Calculated properties

crystal & symmetry & system & functional & remark & result \\
\hline
reaction Mo(CH3C(CH2)(CH3)N)((CH3)3CN)(N(CH3)2)2* → Mo((CH3)3CN)(N(CH3)2)2* + CH3C(CH2)(CH3)N* on Mo(111) & - & - & harmonic transition-state theory on r2SCAN+rVV10//rev-vdW-DF2 & the same calculation in rev-vdW-DF2 missed its lab check on barriers; further bonds break past the saddle & 200 °C forward rate constant, log10(k/s⁻¹) 10.2; 300 °C forward rate constant, log10(k/s⁻¹) 10.7; 400 °C forward rate constant, log10(k/s⁻¹) 11.1; 300 °C reverse rate constant per site at unit coverages, log10(k/s⁻¹) -4.6 \\
C vacancy near the interface of SiO2 on 4H-SiC(11-20) & - & 0.8 Å into the 4H-SiC from interface 2, at a site bonded to 1 O + 3 Si & DFT-r2SCAN & one site in one model; one charge is only metastable; not converged with the cell's size; a charge may be bound only by the small cell; an unsure charge correction; the same calculation in HSE06 missed its lab check & -3/-4 CTL referenced to the 4H-SiC VBM 2.73 eV \\
AlN:Zn (rock salt, 6.25 cation% Zn, 2.08% of N sites vacant for charge compensation) & - & cell and ions relaxed to zero stress, single Al45Zn3N47 SQS cell & r2SCAN+rVV10 & not checked against measurements & a 4.054 Å \\
Si & - & substitutional Ti impurity, uncharged & PBEsol (partly with r2SCAN force constants) + T-matrix and Boltzmann transport & the same calculation in r2SCAN missed its lab check; rough, as it's largely extrapolated to long waves; from a small supercell, whose images affect the defect strongly & phonon thermal conductivity at 300 K and a defect density of 1 × 10²¹ cm⁻³ 20.8 W/m·K \\
a-SiO2 functionalized with OH at 4.1 groups/nm² & - & O atom (in C3H9O3Si; bonded to C and Si; accepting an H bond from O) of the adsorbed product of the step O-H* + SiPh(OMe)3 → O-Si(OMe)3* + C6H6, surface coverage 0.69 nm⁻² & r2SCAN+rVV10 & one small patch, and a learned potential made the glass; the surface is metastable, as it has a lower form; the product may have lower forms & O–C bond length 1.44 Å; O–Si bond length 1.64 Å; d(H···A) of the H-bond accepted from O 1.76 Å; vertical position with respect to the top non-H surface atom prior to adsorption 0.7 Å \\
amorphous form of InGaZnO4 & - & H atom (neighbours In at 1.78 Å (which has 4 O), In at 2.06 Å (5 O); nearest O at 2.45 and 2.71 Å) at an O vacancy holding two H (charge +2; as one H on metal and a hydroxyl; the missing O was bonded to 3 In; nearest metals In at 2.0 Å, In at 2.1 Å, In at 2.3 Å, Zn at 3.1 Å and In at 3.2 Å) & DFT-r2SCAN & such values missed their lab check, which had only other elements; a learned potential made the glass & NQCC C_Q for ²H 0.061 MHz; quadrupolar asymmetry parameter η_Q 0.19 \\
reaction Ir(chd)* → Ir(cyclo[CH2CHCHCHCHCH])* + H* on Ir(111) & - & chd: 1,3-cyclohexadiene & RPBE//rev-vdW-DF2 & this method puts whole depositions too far uphill & reaction energy for separately adsorbed reactants and products 0.04 eV \\
gaseous O3 & - & name: ozone & ωB97M-V without VV10//ωB97X-D3(BJ) & spin-contaminated & total dipole moment 0.57 D; rotationally averaged electronic polarisability in the static limit 2.76 Å³ \\
ZrO2:Ti (Pca2₁, Ti on 25% of cation sites) & - & cell and ions relaxed to zero stress, single Zr24Ti8O64 SQS cell & r2SCAN+rVV10 & - & ⟨ε^S⟩, static relative permittivity 36.8; ε_a at fixed strain (static, long axis) 23.0; static dielectric constant along b at fixed strain 41.0; clamped static relative permittivity along the polar axis c 46.5 \\
vacancy-compensated La-doped Pca2₁ Hf0.5Zr0.5O2, La on 6.25% of cation sites and vacancies on 1.56% of O sites & - & zero stress, single Hf15Zr15La2O63 SQS cell, homogeneous polarization switching with polar and spacer layers interchanged & HSE06 on r2SCAN+rVV10 geometries & - & calculated E_g (at the transition state) 5.19 eV \\
bare α-Al2O3(0001) & - & ordered monolayer of the sulfonic acid C8H18O3S (R-SO3H → RSO3* + H*, R = octyl, H* on a surface anion), 3.41 molecules per nm², 2 per cell & rev-vdW-DF2 & this kind of calculation missed its lab check; such changes were mostly too negative & work function shift relative to the uncoated surface, from the vacuum potential step in the absence of band bending -0.03 eV \\
wz-AlN with Zr and compensating vacancies on 12.5% and 4.17% of the cation lattice sites, respectively & - & cell and ions relaxed to zero stress, single Al40Zr6N48 SQS cell & r2SCAN+rVV10 & - & mean net Bader charge of Al 2.50 e; mean net Bader charge of Zr 2.32 e; mean net Bader charge of N -2.37 e \\
amorphous In-Ga-Zn oxide (In:Ga:Zn = 2:1:3) & - & O atom (neighbours Zn at 1.93 Å (which has 4 O), Zn at 2.01 Å (4 O), In at 2.13 Å (6 O), Zn at 2.14 Å (4 O); H at 2.17 Å; 2.17 Å from the defect) with the most spin in its sphere at interstitial H (charge 0; as H on metal; nearest metals Zn at 1.6 Å, Zn at 1.7 Å, Zn at 1.9 Å, Zn at 3.2 Å and Zn at 3.2 Å) & LAK on r2SCAN geometries & a learned potential made the glass; the structure isn't a minimum in HSE06; this form is never the stable one in HSE06 & integrated s spin density within the atom's PAW sphere 0.007 electrons; p spin population ρ_p inside the atom's PAW sphere 0.151 electrons \\
gallium arsenide (GaAs) & - & Ir in an interstitial position, total spin moment of 1 μB in the +2 charge state and 2 μB in the +1 charge state & DFT-HSE06 & the spin is unsure & ε(2+/1+) − E_v 0.16 eV; E_c − ε(2+/1+) 1.19 eV \\
CH4 adsorbate on the Si termination of hexagonal MoSi2(10-11) & - & - & rev-vdW-DF2 & this method missed its lab check on binding energies & G_ads (harmonic), 10 Pa, 200 °C 0.65 eV; G_ads (harmonic), 10 Pa, 300 °C 0.80 eV; G_ads (harmonic), 10 Pa, 400 °C 0.95 eV \\
hcp Ru & P63/mmc & Mn on Ru's site & RPBE & the same calculation in PBEsol missed its lab check & V_rel -1.5 Å³; biaxial strain coefficient of the formation energy, (001) plane, tensile strain positive 45 meV/%; formation energy change per unit tensile strain under [100] uniaxial stress 17 meV/% \\